CoAl [Pm3̄m, cubic], under a constant hydrostatic pressure of 4 GPa, in shear on (110) along [001], other stresses relaxed, stress and strain counted from the hydrostatic state; GGA-PBEsol; Cauchy shear stress at 1.4% shear strain 2.26 GPa; Cauchy shear stress at 3.5% shear strain 5.60 GPa; Cauchy shear stress at 7% shear strain 10.8 GPa; Cauchy shear stress at 10.5% shear strain 15.4 GPa; Cauchy shear stress at 14% shear strain 19.0 GPa; Cauchy shear stress at 17.5% shear strain 21.7 GPa